Bi3SbSe6 [P21/m, no. 11] / r2SCAN's bands fitted to HSE06's (with spin-orbit coupling) / band gap of the bands used, in HSE06 with spin-orbit coupling 0.86 eV
InGeSe [R-3m, no. 166] / r2SCAN's bands fitted to HSE06's (with spin-orbit coupling) / band gap of the bands used, in HSE06 with spin-orbit coupling 0.71 eV
Li3P [P63/mmc, no. 194] / r2SCAN's bands fitted to HSE06's (with spin-orbit coupling) / band gap of the bands used, in HSE06 with spin-orbit coupling 1.10 eV
CdBeSe2 [Pna21, no. 33] / r2SCAN's bands fitted to HSE06's (with spin-orbit coupling) / band gap of the bands used, in HSE06 with spin-orbit coupling 2.74 eV
kesterite-type Cu2ZnSnS4, temperature: 300, bands: hse06, carriers: electrons, doping: 19 / r2SCAN's bands fitted to HSE06's (with spin-orbit coupling) / band gap of the bands used, in HSE06 with spin-orbit coupling 1.31 eV
orthorhombic ZnSiN2 / r2SCAN's bands fitted to HSE06's (with spin-orbit coupling) / band gap of the bands used, in HSE06 with spin-orbit coupling 4.85 eV
Mg3SeS2 [Cc, no. 9] / r2SCAN's bands fitted to HSE06's (with spin-orbit coupling) / band gap of the bands used, in HSE06 with spin-orbit coupling 4.01 eV
K3AsSe3 [P213] / r2SCAN's bands fitted to HSE06's (with spin-orbit coupling) / band gap of the bands used, in HSE06 with spin-orbit coupling 2.92 eV
BaYAgTe3 [Cmcm, no. 63] / r2SCAN's bands fitted to HSE06's (with spin-orbit coupling) / band gap of the bands used, in HSE06 with spin-orbit coupling 1.09 eV
double perovskite La2MgTiO6 / r2SCAN's bands fitted to HSE06's (with spin-orbit coupling) / band gap of the bands used, in HSE06 with spin-orbit coupling 4.91 eV
Mg2GeO4 [Fd-3m] / r2SCAN's bands fitted to HSE06's (with spin-orbit coupling) / band gap of the bands used, in HSE06 with spin-orbit coupling 5.26 eV
Y2Se3 [Fddd] / r2SCAN's bands fitted to HSE06's (with spin-orbit coupling) / band gap of the bands used, in HSE06 with spin-orbit coupling 1.93 eV
Al2Ge2O7 [C2/c] / r2SCAN's bands fitted to HSE06's (with spin-orbit coupling) / band gap of the bands used, in HSE06 with spin-orbit coupling 5.62 eV
KCaBiCl6 [P21, no. 4], temperature: 900, bands: hse06, carriers: electrons, doping: 19 / r2SCAN's bands fitted to HSE06's (with spin-orbit coupling) / band gap of the bands used, in HSE06 with spin-orbit coupling 3.81 eV
calcite-type InBO3 [R-3c] / r2SCAN's bands fitted to HSE06's (with spin-orbit coupling) / band gap of the bands used, in HSE06 with spin-orbit coupling 4.70 eV
TiSnO4 [Cmmm, no. 65] / r2SCAN's bands fitted to HSE06's (with spin-orbit coupling) / band gap of the bands used, in HSE06 with spin-orbit coupling 3.39 eV
MgCdTeS [P3m1] / r2SCAN's bands fitted to HSE06's (with spin-orbit coupling) / band gap of the bands used, in HSE06 with spin-orbit coupling 1.37 eV
MgZn4Se5 [I-4, no. 82], temperature: 900, bands: hse06, carriers: electrons, doping: 19 / r2SCAN's bands fitted to HSE06's (with spin-orbit coupling) / band gap of the bands used, in HSE06 with spin-orbit coupling 2.57 eV
RbGe [I41/acd, no. 142] / r2SCAN's bands fitted to HSE06's (with spin-orbit coupling) / band gap of the bands used, in HSE06 with spin-orbit coupling 1.48 eV
half-Heusler ThNiSn / r2SCAN's bands fitted to HSE06's (with spin-orbit coupling) / band gap of the bands used, in HSE06 with spin-orbit coupling 0.20 eV
AuAsSe [Pca21, no. 29] / r2SCAN's bands fitted to HSE06's (with spin-orbit coupling) / band gap of the bands used, in HSE06 with spin-orbit coupling 0.79 eV
YVNi2Sn2 [R3m, no. 160] / r2SCAN's bands fitted to HSE06's (with spin-orbit coupling) / band gap of the bands used, in HSE06 with spin-orbit coupling 0.56 eV
Rb2HgSnSe4 [I-42m, no. 121] / r2SCAN's bands fitted to HSE06's (with spin-orbit coupling) / band gap of the bands used, in HSE06 with spin-orbit coupling 2.31 eV
B1 BaTe / r2SCAN's bands fitted to HSE06's (with spin-orbit coupling) / band gap of the bands used, in HSE06 with spin-orbit coupling 2.01 eV
Bi2OSe2 [P4/nmm], temperature: 900, bands: hse06, carriers: holes, doping: 19 / r2SCAN's bands fitted to HSE06's (with spin-orbit coupling) / band gap of the bands used, in HSE06 with spin-orbit coupling 0.36 eV
Cd2Zn2TeS3 [C2] / r2SCAN's bands fitted to HSE06's (with spin-orbit coupling) / band gap of the bands used, in HSE06 with spin-orbit coupling 2.07 eV
AgScSe2 [P3m1], temperature: 300, bands: hse06, carriers: electrons, doping: 19 / r2SCAN's bands fitted to HSE06's (with spin-orbit coupling) / band gap of the bands used, in HSE06 with spin-orbit coupling 1.92 eV
Ag2MgSiTe4 [I-4], temperature: 900, bands: hse06, carriers: holes, doping: 19 / r2SCAN's bands fitted to HSE06's (with spin-orbit coupling) / band gap of the bands used, in HSE06 with spin-orbit coupling 1.55 eV
Ca3Sn2O7 [Cmc21] / r2SCAN's bands fitted to HSE06's (with spin-orbit coupling) / band gap of the bands used, in HSE06 with spin-orbit coupling 4.45 eV
Cu2ZnSiSe3S [Cm, no. 8] / r2SCAN's bands fitted to HSE06's (with spin-orbit coupling) / band gap of the bands used, in HSE06 with spin-orbit coupling 1.75 eV
Ga4GeAs2Te [I-42m, no. 121] / r2SCAN's bands fitted to HSE06's (with spin-orbit coupling) / band gap of the bands used, in HSE06 with spin-orbit coupling 0.89 eV
AlS [R3m, no. 160] / r2SCAN's bands fitted to HSE06's (with spin-orbit coupling) / band gap of the bands used, in HSE06 with spin-orbit coupling 2.38 eV